Simulation summary

## Pt2Mo-type VNi2 in Immm, -0.8% (001) biaxial strain
PET-OMAD-S (machine-learned potential) results
remark: without LO-TO splitting
highest Γ-point phonon frequency: 286 cm-1

## SrZrV2O8 in P-3m1
r²SCAN+D3(BJ) results
effective mass of electrons: 1.16 mₑ

## Hf4Si2CN in P-3m1
PET-MAD-S 1.6 (machine-learned potential) results
frequency of the lowest Γ-point optical mode (negative values denote imaginary frequencies): 62.47 cm-1

## MgScNS in P4/mmm
TASK results
harmonic mean of the directional hole effective masses: 0.391 mₑ

## WSSe in R3m, +0.5% (0001) biaxial strain
r²SCAN+D3(BJ) results
volume per atom: 19.3 A^3/atom

## D022 niobium trialuminide in I4/mmm, -1.5% axial strain in the [100] direction
HSE results
remark: without LO-TO splitting
highest Γ-point phonon frequency: 372 cm-1

## WMoRu3Rh3 in Amm2
GGA-PBEsol results
formation energy: -0.20 eV atom⁻¹

## CaPdGa2Pb in I4mm
HSE03 results
frequency of the lowest Γ-point optical mode (negative values denote imaginary frequencies): 61.22 cm-1

## Nb4S3Se5 in P3m1, -1.2% uniaxial strain along [1-100]
optB86b-vdW results
density of states N(E) averaged over approximately EF ± 0.4 eV: 0.732 states/eV per atom

## TiGeO4 in Pmc2_1
GGA-PBEsol results
K0: 22 GPa

## ZrPtGe in F-43m, -4.5% (001) biaxial strain
r²SCAN results
energy difference ΔE with respect to the unstrained lattice: 55.44 meV atom⁻¹
mean in-plane normal stress in the tension-positive convention: -10.21 GPa

## ZrTi3N2 in Amm2
HISS results
density of states N(E) averaged over approximately EF ± 0.2 eV: 0.339 states/eV per atom